Simulation summary

With r²SCAN, we obtain for SrCuNiF₆ (C2, no. 5) a mean atomic volume of 13.9 Å^3/atom.
With r²SCAN+rVV10, we obtain for Ba₃PtPd₄Au₄ (P2, no. 3) a mean atomic volume of 21.2 Å^3/atom.
With r²SCAN, we obtain for CaSrZnBi₂ (Cmc2₁, no. 36) a mean atomic volume of 32.4 Å^3/atom.
With r²SCAN, we obtain for AgCdGaTe₃ (Cm, no. 8) a mean atomic volume of 32.3 Å^3/atom.
With mBEEF, we obtain for LaPtGe₂ (Cmcm, no. 63) a mean atomic volume of 20.6 Å^3/atom.
With MACE-MPA-0 (machine-learned potential), we obtain for Hf₇TiMo₂Ir₆ (C2, no. 5) a mean atomic volume of 17.2 Å^3/atom.
Calculations on Ta₃WC₃ (R3m, no. 160) with r²SCAN yield a mean atomic volume of 12.0 Å^3/atom.
With r²SCAN, we obtain for Ti₃Co (C2/m, no. 12) a mean atomic volume of 14.8 Å^3/atom.
Calculations on Sr₅CaSSe₃Te₂ (Cm, no. 8) with r²SCAN yield a mean atomic volume of 31.9 Å^3/atom.
With rVV10, we obtain for Zr₃TiS₄Se₄ (Cm, no. 8) a mean atomic volume of 24.0 Å^3/atom.
Calculations on Ta6Te3S (Amm2) with rev-vdW-DF2 yield a mean atomic volume of 21.7 Å^3/atom.
Calculations on CoNi₃Au₂Cu₂N₂ (Fmmm, no. 69) with SevenNet-0 (machine-learned potential) yield a mean atomic volume of 11.7 Å^3/atom.